Computed values

4H-silicon carbide, substitutional Au impurity at the C site, 4H polytype, +3 charge state at the carbon h site
functional: r²SCAN
off-centre shift of gold relative to the lattice site: 0.02 Å